Simulation summary

Task: estimate the r2SCAN+rVV10 result for bis(dimethylamino)dimethylsilane adsorbed on wurtzite-type CoO(0001) surface with a bridging OH coverage of 5.7 nm⁻² (model of the native oxide of Co) (supercell area of 1.40 nm²) (remark: includes a rearrangement of the surface).
Answer: closest approach of the molecule's Si to any surface O atom 1.84 angstrom, closest approach of the molecule's N to any surface Co atom 2.09 angstrom, largest Si-N bond stretch on adsorption 9 % and total Bader charge of the adsorbed molecule 0.16 e